Crystal	Symmetry	Case	Theory	Remark	Result
amorphous Si3N4 surface with 4.3 NH2 nm⁻² and 4.3 NH nm⁻²	-	reaction NH2* + Si(nBu)(OH)3 → C4H11O3Si* + NH3 (Si(nBu)(OH)3 = butyltrihydroxysilane), 1.16 nm² cell	r2SCAN+rVV10	not checked against measurements; its edge-sharing tetrahedra may be unusually reactive; one patch of a glass that a learned potential made; the slab has a lower form	ΔE_rxn (separated reactants → adsorbed products) -1.76 eV; overall reaction energy, separated reactants to separated products -1.34 eV; product desorption energy 0.42 eV
monoclinic AgCuO2	C2/m	r2SCAN structure, axes b < c < a	r2SCAN + SOC	its Fermi surface is small, so slight doping could change this greatly; it has a gap, or nearly one, in some functional, so may be no metal; the lattice has imaginary phonons at 295 K in one or more functionals	ρλ product (constant mean free path, from the direction-averaged conductivity) 174 ×10⁻¹⁶ Ω m²
Ru(0001), with a quarter layer of O in hcp hollows (2×2)	-	N atom (bonded to H, C and N; donating an H bond to O) of intact adsorbed 1,2,4-triazole, coverage 0.99 per nm²	r2SCAN+rVV10	-	internuclear distance of the nitrogen-hydrogen bond 1.03 Å; internuclear distance of the nitrogen-carbon bond 1.33 Å; d_N-N 1.35 Å; donated H-bond length (H···O) 1.75 Å; vertical distance above the highest heavy atom of the adsorbate-free surface 1.8 Å
the gas-phase dissociative electron attachment e⁻ + AlF → Al + F⁻	-	-	ωB97M-V//ωB97X-D3(BJ)	not checked against measurements	thermochemical reaction threshold ΔE(0 K) 3.68 eV
aqueous wet-etch step in which water, with help from HF, breaks the Si-F bond of the fluorinated SiO2 model cluster Si(OSiH3)3-F	-	3 further explicit waters, etchant at 1 mol/L, an alternative to the lowest path found, associative path	ωB97M-V/SMD//B3LYP-D4	this method missed its lab check	ΔG‡ at 25 °C (maximum rise in G from the reactants or any prior minimum) 83.9 kJ/mol
Si44N62H26 supercell representing amorphous SiN:H with 20 at% H	-	one Xe atom, at one cell's lowest site, centred 2.87 Å from the nearest atom of the undisturbed glass, closest contact Xe to H 2.88 Å	PBE0-D3(BJ) on r2SCAN+rVV10 geometries	not checked against measurements; the glass is a bond-switching model	E_sol (vs. free gas, < 0 if bound) -0.59 eV
gas-phase reaction e + GeBr2I → GeBrI + Br⁺ + 2e	-	-	B2GP-PLYP-D3(BJ)//ωB97X-D3(BJ)	not checked against measurements	thermochemical reaction threshold ΔE(0 K) 13.27 eV
amorphous HfO2 with 6.7 OH per nm²	-	reaction O-H* + MoCl5 → O-MoCl4* + HCl at a full inhibitor layer of acetic acid (bound by AcOH + OH* → C2H3O2* + H2O; 6.7 per nm²), less one molecule per cell,, 1.19 nm² cell	rev-vdW-DF2//r2SCAN+rVV10	not checked against measurements; a surface atom is drawn up, over an unknown barrier; one patch of a glass that a learned potential made; other bonds change too	ΔE_rxn (separated reactants → adsorbed products) -1.32 eV; overall reaction energy, separated reactants to separated products -0.91 eV
orthorhombic K2SrIn7	Cmcm	r2SCAN structure, axes a < b < c	HSE	-	mean Fermi velocity v_F 6.30 ×10⁵ m/s
isolated Hf atom on a suspended pristine 1H-MoS2 monolayer	-	-	rev-vdW-DF2 on r2SCAN+rVV10 geometries	the same calculation in r2SCAN+rVV10 missed its lab check	transition-state energy for penetration relative to the free atom -0.21 eV
a-SiO2 with an OH site density of 4.1 sites/nm²	-	full inhibitor layer of octylphosphonic acid (bound by OctPO3H2 + OH* → PC8H18O3* + H2O), 1.45 nm² cell, 4.1 molecules per nm²	r2SCAN+rVV10	one patch of a glass that a learned potential made; the slab has a lower form	largest opening diameter after removal of the most weakly bound molecule 0.7 Å; fraction of the surface shadowed by the molecules' van der Waals spheres 1; diameter of the largest pinhole in the layer 0.2 Å; average adsorbate height above the surface (to the top atom of each molecule) 9.7 Å
polar orthorhombic (Pca21) HfO2 with Sr on 3.12% of the cation sites and compensating vacancies on 1.56% of the O sites	-	(111) film at -2% biaxial strain, one quasi-random Hf31SrO63 cell, uniform polarization reversal through the tetragonal structure	HSE06 on r2SCAN+rVV10 geometries	the tetragonal structure is distorted	theoretical band gap E_g (at the transition state) 5.62 eV
free-standing rutile (P42/mnm) TiO2(100) slab with 6 cation layers	-	2×2 cell, with 3 × (O replaced by NH) on each face per 54 Å² cell	r2SCAN+rVV10	not checked against measurements	absolute in-plane polar displacement of the cations with respect to the anions at mid-film 0.032 Å; mid-film cation–anion polar displacement (out-of-plane magnitude) 0.000 Å
B-Ta2O5	C2/c	B incorporated on the Ta sublattice (B_Ta)	HSE	this charge state isn't settled	shortest B–O bond length, q = -2 1.35 Å; off-center distance of the B dopant, charge state -2 1.12 Å
the gas-phase dissociative electron attachment e⁻ + Ru(MeCp)(NH2) → Ru(NH2)⁻ + MeCp	-	-	r2SCAN-D4//ωB97X-D3(BJ)	not checked against measurements; a ground state's spin is unsure	thermochemical reaction threshold ΔE(0 K) 3.56 eV
cubic BAs	F-43m	Si interstitial (Si_i), charge +2, no free-carrier scattering, 1e20 defects/cm³, 300 K, relaxation-time approximation	HSE06 (partly with r2SCAN force constants) + T-matrix and Boltzmann transport	the same calculation in r2SCAN missed its lab check on dopants that give free carriers; from a small supercell, whose images affect the defect strongly	phonon frequency f_50 at 50% of the accumulated κ_ph 2.1 THz; phonon mean-free-path threshold below which 50% of heat conduction occurs 970 nm
Ge	-	pair made of a S substitutional and the O interstitial (S_Ge–O_i), at the measured lattice, charge +2	r²SCAN	-	mean Bader charge on 2 Ge atoms at 4.0 Å from the defect centre 0.01 e; Bader atomic charge at a single Ge site (distance to defect centre: 4.7 Å) 0.00 e; mean Bader charge on 2 Ge atoms at 4.8 Å from the defect centre 0.00 e; Bader atomic charge at a single Ge site (distance to defect centre: 5.0 Å) -0.02 e; Bader atomic charge at a single Ge site (distance to defect centre: 5.3 Å) 0.00 e
alpha-Al2O3	R-3c	Zn on Al's site, in its lowest form at each charge	HSE	the supercell may bias an open shell's anisotropy; it may have changed its form; not checked against measurements	CTL (0/-1) referenced to the valence band edge, cell volume changed hydrostatically by +1.5% 1.011 eV; (0/-1) charge transition level above the VBM at +2% biaxial strain in the (001) plane 0.868 eV
clean Co(0001)	-	reaction Mo(MeCp)(CO)2(NO) → O* + C8H7MoNO2* (Mo(MeCp)(CO)2(NO) = dicarbonyl(methylcyclopentadienyl)(nitrosyl)molybdenum), 0.84 nm² cell, gas at 10 Pa	transition-state theory on optB88-vdW//r2SCAN+rVV10	r2SCAN+rVV10 missed its lab check on sticking probabilities; other bonds change too; with estimated vibrations	Arrhenius activation energy of the reaction from the adsorbed state at 250 °C 0.55 eV; base-10 logarithm of the unimolecular rate constant from the adsorbed state in s⁻¹ at 250 °C 7.8; log10(k_−1/s⁻¹) for the reverse step at 250 °C -13.6; decadic logarithm of the reaction probability per incident molecule at 250 °C 0.0
H-terminated Si(100)-(2×1) (one H per dimer atom)	-	adsorbed product of the step Si-H* + AlCl3 → Si-AlCl2* + HCl, coverage 0.85 per nm²	r2SCAN on r2SCAN+rVV10 geometries	the product may have lower forms	vacuum-level shift upon adsorption (vs. the adsorbate-free surface) 0.36 eV
orthorhombic CuS	-	r2SCAN structure, axes a < b < c	GGA-PBEsol	-	mean Fermi velocity v_F 5.17 ×10⁵ m/s
orthorhombic PdSi	Pnma	vacancy-mediated Si self-diffusion jump, 2.76 Å jump with fractional vector -0.35, -0.5, -0.14	RPBE	not checked against measurements	energy barrier E_b 0.83 eV
SiFCH3* → CH3* + SiF* on Si-terminated Mo3Si(110)	-	-	RPBE//rev-vdW-DF2	not checked against measurements	Δ_rE for separately adsorbed species 0.17 eV
the aqueous cleavage of the Si-N bond of Si(NH2)2F-NHSiH3 (a cluster model of silicon nitride) by OH⁻	-	4 further explicit waters, etchant at 1 mol/L, associative path	LC-ωPBE-D3(BJ)/SMD//B3LYP-D4	this method missed its lab check; the change with temperature is unreliable; ωB97M-V's Si-N barriers are far below those from measured etch rates	log10(k_Eyring/s⁻¹) per bond at 80 °C with 1 mol/L etchant 2.8